Simulation summary

formula & system & functional & remark & O 1s XPS binding energy shift vs. the mean over O atoms in the defect-free film [eV] \\
\hline
am-InGaZnO4 & O atom (neighbours Ga at 1.80 Å (which has 4 O), Ga at 1.90 Å (5 O), Zn at 1.93 Å (4 O); 3.62 Å from the defect) at an O vacancy holding one H (charge -1; as H on metal; the missing O was bonded to 2 In, 1 Ga and 1 Zn; nearest metals In at 2.1 Å, Ga at 2.1 Å, Zn at 2.2 Å, In at 2.3 Å and Zn at 3.3 Å) & LAK ΔSCF on r2SCAN geometries & not checked against measurements; a learned potential made the glass; it may ionize in a larger cell; metals trap two of the electrons, and in HSE06 such forms are almost never as stable as charge +1; without the cell's charged background, about 0.2 eV higher per unit of positive charge & -0.03 \\